Compound & System & Functional & Remark & log10(net TOF / s⁻¹) at 150 °C, without competing reactions & log10(net TOF / s⁻¹) at 250 °C, without competing reactions & log10(net TOF / s⁻¹) at 350 °C, without competing reactions \\
\hline
pristine Cu(111) & reaction [C6H6N]* + AlCl3 → Cl* + [C6H6N]AlCl2 at a full inhibitor layer of aniline (bound by aniline → C6H6N* + ½ H2; 5.4 per nm²), less one molecule per cell,, lateral cell area 1.48 nm², under 10 Pa of gas & transition-state theory on rev-vdW-DF2//r²SCAN+rVV10 & not checked against measurements; a lower path may exist; with estimated vibrations & -3.9 & -3.1 & -2.4 \\